NbAl3 in I4/mmm, D022 structure, under a constant hydrostatic pressure of 8 GPa, in tension along [001], other stresses relaxed, stress and strain counted from the hydrostatic state / RPBE (remark: past the first instability in r2SCAN) / tensile stress (true) at 20% extension 35.0 GPa / tensile stress (true) at 22.5% extension 36.2 GPa / tensile stress (true) at 25% extension 36.8 GPa / tensile stress (true) at 27.5% extension 36.9 GPa / tensile stress (true) at 30% extension 36.6 GPa / tensile stress (true) at 32.5% extension 36.1 GPa
WC in P-6m2, hexagonal, WC structure, strained along the (10-10) normal, in-plane lattice vectors fixed / RPBE / tensile stress (true) at 1.2% extension 7.87 GPa / tensile stress (true) at 3% extension 18.8 GPa / tensile stress (true) at 6% extension 34.2 GPa / tensile stress (true) at 9% extension 46.6 GPa / tensile stress (true) at 12% extension 56.3 GPa / tensile stress (true) at 15% extension 63.1 GPa
CeO2 in Fm-3m, fluorite-type structure, in tension along [100], other stresses relaxed / RPBE (remark: past the first instability in r2SCAN) / tensile stress (true) at 52.5% extension 63.0 GPa / tensile stress (true) at 55% extension 62.3 GPa
ZrO2 in Pca21, polar orthorhombic structure, axes b < c < a, in tension along [100], other stresses relaxed / PBEsol / tensile stress (true) at 6.2% extension 11.9 GPa / tensile stress (true) at 6.6% extension 11.5 GPa / tensile stress (true) at 6.9% extension 10.1 GPa / tensile stress (true) at 7.5% extension -0.12 GPa
Si in P63/mmc, hexagonal, hexagonal-diamond structure, in tension along [0001], other stresses relaxed / r2SCAN / tensile stress (true) at 1% extension 2.14 GPa / tensile stress (true) at 2.5% extension 5.19 GPa / tensile stress (true) at 5% extension 9.82 GPa / tensile stress (true) at 7.5% extension 13.8 GPa / tensile stress (true) at 10% extension 17.1 GPa / tensile stress (true) at 12.5% extension 19.5 GPa
V in Im-3m, cubic, under [100] uniaxial tensile stress / r2SCAN (remark: past the first instability in r2SCAN) / tensile stress (true) at 7.5% extension 10.9 GPa / tensile stress (true) at 10% extension 13.5 GPa / tensile stress (true) at 12.5% extension 15.8 GPa / tensile stress (true) at 15% extension 17.3 GPa / tensile stress (true) at 17.5% extension 17.9 GPa / tensile stress (true) at 18.8% extension 17.7 GPa
HfS2 in P-3m1, trigonal, 1T phase, [0001] uniaxial tensile loading, remaining stresses relaxed to zero / optB88-vdW / tensile stress (true) at 1% extension 0.34 GPa / tensile stress (true) at 2.5% extension 0.75 GPa / tensile stress (true) at 5% extension 1.21 GPa / tensile stress (true) at 7.5% extension 1.48 GPa / tensile stress (true) at 8.8% extension 1.58 GPa / tensile stress (true) at 10% extension 1.61 GPa
Rh in Fm-3m, cubic, uniaxial tension along [111] superimposed on a constant hydrostatic pressure of 4 GPa, other stress components relaxed, stress and strain relative to the hydrostatic state / PBEsol / tensile stress (true) at 1% extension 5.29 GPa / tensile stress (true) at 2.5% extension 12.5 GPa / tensile stress (true) at 5% extension 22.7 GPa / tensile stress (true) at 7.5% extension 30.8 GPa
Ru in P63/mmc, hexagonal, ordered Cu-for-Ru substitution (1 per 16 Ru sites), neutral Ru15Cu supercell, space group P-6m2, uniaxial tension along [0001], all other stress components relaxed / PBEsol / tensile stress (true) at 15% extension 35.8 GPa / tensile stress (true) at 17.5% extension 35.1 GPa
AlAs in F-43m, in tension along [210], other stresses relaxed / r2SCAN / tensile stress (true) at 15% extension 13.1 GPa / tensile stress (true) at 17.5% extension 14.5 GPa / tensile stress (true) at 20% extension 15.6 GPa / tensile stress (true) at 22.5% extension 16.4 GPa / tensile stress (true) at 25% extension 16.9 GPa / tensile stress (true) at 27.5% extension 17.0 GPa
RuSi in Pm-3m, cubic, uniaxial tension along [111] superimposed on a constant hydrostatic pressure of 4 GPa, other stress components relaxed, stress and strain relative to the hydrostatic state / RPBE / tensile stress (true) at 1% extension 1.95 GPa / tensile stress (true) at 2.5% extension 4.88 GPa / tensile stress (true) at 5% extension 9.19 GPa / tensile stress (true) at 7.5% extension 12.7 GPa
GaAs in F-43m, cubic, ordered Sb-for-As substitution (1 per 8 As sites), neutral Ga8As7Sb supercell, space group F-43m, uniaxial tension along [111], all other stress components relaxed / RPBE / tensile stress (true) at 1% extension 1.04 GPa / tensile stress (true) at 2.5% extension 2.54 GPa / tensile stress (true) at 5% extension 4.81 GPa / tensile stress (true) at 7.5% extension 6.68 GPa / tensile stress (true) at 10% extension 8.04 GPa / tensile stress (true) at 12.5% extension 8.79 GPa